r²SCAN gives the (110) surface of CeThCN (space group P4/mmm) a surface energy γ of 0.82 J m⁻².
r²SCAN predicts that a PbCdCa(213̄1) slab (space group P6̄2m, no. 189) has a surface energy γ of 0.68 J m⁻².
r²SCAN+rVV10 predicts that a Ti₄SiN₃(101̄1) slab (space group P6₃/mmc, no. 194) has a surface energy γ of 2.23 J m⁻².
r²SCAN gives the (10-17) surface of MgMnTi2O6 (space group R3) a surface energy γ of 1.11 J m⁻².
r²SCAN+rVV10 gives a NaGeN(112̄0) slab (space group P6₃mc, no. 186) a surface energy γ of 0.95 J m⁻².
r²SCAN+rVV10 predicts that a chalcopyrite MgSiAs₂(102) slab has a surface energy γ of 0.87 J m⁻².
r²SCAN gives a Fe₁₃Tc₃(101) slab (space group Amm2, no. 38) a surface energy γ of 2.74 J m⁻².
r²SCAN predicts that an IrTaTi₄(110) slab (space group C2/m, no. 12) has a surface energy γ of 2.20 J m⁻².
r²SCAN gives a Nb₅As₄(120) slab (space group I4/m, no. 87) a surface energy γ of 1.19 J m⁻².
r²SCAN gives a HfCu₂Ba₂Se₅(311̄) slab (space group C2/m, no. 12) a surface energy γ of 0.31 J m⁻².
r²SCAN gives an Au₄Tm(121) slab (space group I4/m, no. 87) a surface energy γ of 1.12 J m⁻².
r²SCAN gives a Hf₃SrN₄(0001) slab (space group P6₃/mmc, no. 194) a surface energy γ of 1.10 J m⁻².
r²SCAN predicts that a CdHo₂Ge₂(211) slab (space group P4/mbm, no. 127) has a surface energy γ of 1.15 J m⁻².
r²SCAN+D4 predicts that a GaNd₃C₃(101) slab (space group Pmma, no. 51) has a surface energy γ of 1.17 J m⁻².
r²SCAN predicts that the (011) surface of K2AsH (space group Cmcm) has a surface energy γ of 0.22 J m⁻².
r²SCAN predicts that the (11-20) surface of ZnHfO3 (space group R3c) has a surface energy γ of 1.56 J m⁻².
r²SCAN gives the (10-11) surface of YNbN2 (space group P63/mmc) a surface energy γ of 2.28 J m⁻².
r²SCAN gives the (110) surface of NbCuSi (space group P4/nmm) a surface energy γ of 2.12 J m⁻².
GGA-PBEsol predicts that a Zr₄O(101̄0) slab (space group R3̄, no. 148) has a surface energy γ of 1.99 J m⁻².
r²SCAN predicts that a Hf₃SiO₈(100) slab (space group I4̄2m, no. 121) has a surface energy γ of 1.53 J m⁻².
r²SCAN gives an InSbSe(010) slab (space group Pm, no. 6) (remark: perhaps lowered by a distortion) a surface energy γ of 0.57 J m⁻².
r²SCAN gives an AlHf₂C MAX phase(101̄1) slab a surface energy γ of 2.17 J m⁻².
r²SCAN gives a Pd₂Ca₂Sb(111̄) slab (space group C2/c, no. 15) a surface energy γ of 0.90 J m⁻².
r²SCAN+rVV10 predicts that the (110) surface of Zn2Sn2Sb3As (space group C2) (remark: may be polar) has a surface energy γ of 0.73 J m⁻².